DFT results

GGA-PBE run on NbWSe2S2 (P3m1), superlattice, 4/4 stacking (remark: doubtful) finished: density of states within about 0.4 eV of the Fermi level = 0.396 states/eV per atom